Calculated properties

[r2SCAN] BiAsS [Pnma]: volume = 25.6 Å³/atom
[PBEsol] CdMg2ZnTe4 [Pmm2]: lowest optical phonon at the zone centre (negative if imaginary) = 34.08 cm⁻¹, mean electronic relative permittivity = 7.098, long-wavelength refractive index (mean over directions) = 2.664
[PBEsol] Cd6SSe2Te3 [Pmm2]: hole mass (harmonic mean over directions) = 0.132 m_e, shear modulus (Hill average) = 14.72 GPa, Young's modulus (Hill average) = 39.99 GPa, Poisson's ratio (Hill average) = 0.359, longitudinal speed of sound in a polycrystal = 3.432 km/s
[GW (G0W0@PBEsol)] AsTe [Fm-3m]: theoretical band gap = 0.00 eV
[sX-LDA] InGa2BP4 [P1] (remark: doubtful: it includes the strain energy of another functional's geometry): energy relative to the Amm2 order = -11.77 meV/atom
[HSE06] AuScO2 [R-3m]: volume = 13.8 Å³/atom
[PET-OMat-S (machine-learned potential)] TaMo [Pm-3m], on the lattice of MoW (remark: without LO-TO splitting): top optical phonon = 241 cm-1
[HSE06] Li7In [P-1]: theoretical band gap = 0.00 eV